DFT results

formula & symmetry & system & functional & remark & average electron effective mass [mₑ] \\
\hline
K3MoI6 & Fm-3m & - & PW91 & doubtful & 1.35 \\
lutetium niobate & P21, No. 4 & - & DFT-PBE & - & 2.07 \\
HfZrTi2O8 & C2/m, No. 12 & ε_biax = +0.5% in the (100) plane & LAK & - & 1.02 \\
ZrPtS4 & P2/m, No. 10 & ε_biax = +1.5% in the (100) plane & DFT-r2SCAN & - & 0.46 \\